DFT results

According to MACE-MPA-0 (machine-learned potential), tetragonal AlIn$_{2}$GaN$_{4}$ (space group I$\bar{4}$) has a polycrystalline transverse sound velocity of 3.364 km s⁻¹ and a Θ$_{D}$ (elastic) of 471.5 K.
At the PET-OMAD-S (machine-learned potential) level, neutral V$_{\mathrm{Ta}}$ (4-fold site) in orthorhombic Ta$_{5}$B$_{2}$P (space group Fmmm) (32-atom cell, from the pure elements) shows a formation energy E$_{f}$ of 2.53 eV.
At the PBEsol level, cubic SrPo (space group Fm$\bar{3}$m) shows a mean clamped-ion dielectric constant of 7.214, a polarization-averaged long-wavelength refractive index of 2.686 and a refractive index difference n$_{e}$ − n$_{o}$ of 0.000.
At the PBEsol level, monoclinic Cs$_{2}$BaSn$_{2}$S$_{4}$ (space group C2/m) shows a formation energy per atom of -1.14 eV atom⁻¹.
At the r2SCAN50 level, Cu$_{\mathrm{Ag}}$ (6-fold site) in orthorhombic Ag$_{2}$S (space group Cmcm) (1 in 16) shows a calculated maximum gap around the Fermi energy of 4.502 eV and a calculated occupied-unoccupied gap of 4.502 eV. When undoped Ag2S (α, P21/c) is measured, the band gap is 0.9 eV (bulk, approximate value).
According to HSEsol, Sc2Se3 (space group Fddd) has a calculated E$_{g}$ of 1.40 eV. As measured, it has a band gap of 2.13 eV.
At the r2SCAN level, a neutral Al-on-Ni antisite (site 1 of 2) in Ni2CuAl3 (space group P21/m) (24-atom cell) shows a mean outward NN displacement Δr around the defect of 0.103 Å and a largest displacement magnitude among host-lattice atoms of 0.150 Å.
At the LDA level, a (001) film of NaP (about 10 Å thick, with Cs for the outermost Na) shows an IP of 1.57 eV.
At the LDA level, the (100) surface of In4GaAs5 (space group I-4m2) (8.5 Å film) shows an electron affinity of 4.15 eV.
According to r2SCAN+D3(BJ)-ATM, Ca$_{\mathrm{Lu}}$ in pyrochlore Lu$_{2}$Sn$_{2}$O$_{7}$ (1 in 8) (remark: doubtful: it includes the strain energy of another functional's geometry) has a ΔE$_{sub}$ of 3.77 eV.
According to r2SCAN+D3(BJ)-ATM, Hg substituting for Cd in Rb2CaCdF6 (space group Fm-3m) (1 in 4) has a ΔE$_{sub}$ of 2.81 eV.
According to HSE06, a neutral Y-on-W antisite in YWN3 (space group R3c) (40-atom cell) has a calculated maximum gap around the Fermi energy of 1.244 eV, a calculated occupied-unoccupied gap of 0.755 eV, a net spin magnetization integrated over the cell of 3 μ_B and a max. atomic spin moment m$_{s}$ of 0.475 μ_B.
According to PBEsol, a substitutional Al impurity at the Bi site in rhombohedral Ba2BiTaO6 (1 in 4) has a unit-cell edge length a of 5.982 Å, a unit-cell parameter c of 14.50 Å, a mean dopant–neighbour distance over the 6 closest atoms of 2.135 Å and a relative change in volume per atom of -3.611 %.
According to HSE06+D3(BJ), monoclinic Hf$_{3}$VSe$_{6}$Te$_{2}$ (space group Pm) has a density of states within about 0.4 eV of the Fermi energy of 0.248 states/eV per atom, a spin polarization ratio near the Fermi energy of 24.27 % and a max. atomic spin moment m$_{s}$ of 1.853 μ_B.
At the HSE06 level, monoclinic GeSb$_{2}$Se$_{2}$Te$_{2}$ (space group Cm) shows a calculated maximum gap around the Fermi energy of 0.326 eV and a calculated occupied-unoccupied gap of 0.326 eV.
At the r2SCAN level, a neutral S vacancy (next to 2 Ag and 3 Cr) in Ag2Cr3TaS8 (space group P2/m) (28-atom cell) (remark: not the ground state) shows a net spin magnetization integrated over the cell of 18 μ_B and a max. atomic spin moment m$_{s}$ of 2.903 μ_B.
According to r2SCAN, monoclinic Cs$_{2}$Ga$_{2}$As$_{2}$O (space group C2/m) has a calculated E$_{g}$ of 1.32 eV.
At the PBEsol level, the (110) surface of Ti5Ru4Al (space group P4/mmm) (6.5 Å film) shows an E$_{vac}$ − E$_{F}$ of 4.60 eV.
According to HISS, tetragonal V$_{3}$Cr$_{5}$(1 1 0) (space group P4/mmm) (4.0 Å film) has a density of states within about 0.2 eV of the Fermi energy of 0.844 states/eV per atom.
At the optB88-vdW level, Al substituting for C in Y2CN2O2 (space group P63/mmc) (1 in 6) (remark: doubtful: it includes the strain energy of another functional's geometry) shows a ΔE$_{sub}$ of 2.72 eV.
At the r2SCAN+SOC level, orthorhombic Sc$_{4}$HfN$_{5}$(0 1 0) (space group Immm) (8.9 Å film) (remark: doubtful: it includes the strain energy of another functional's geometry) shows a surface energy per unit area of 1.47 J m⁻².
At the SOGGA level, orthorhombic Nb$_{2}$VNi (space group Ama2) shows a density of states within about 0.4 eV of the Fermi energy of 1.222 states/eV per atom and a mixing enthalpy with respect to Pm$\bar{3}$n V$_{3}$Ni and Pm$\bar{3}$n Nb$_{3}$Ni of 38.28 meV per atom.
At the OFR2 level, orthorhombic Ta$_{6}$CN$_{5}$ (space group Amm2) shows a density of states within about 0.4 eV of the Fermi energy of 0.130 states/eV per atom.
According to PBEsol, the (100) surface of SrTiNiAs2 (space group I-4m2) (5.9 Å film) (remark: doubtful) has a spin polarization ratio near the Fermi energy of 7.57 %.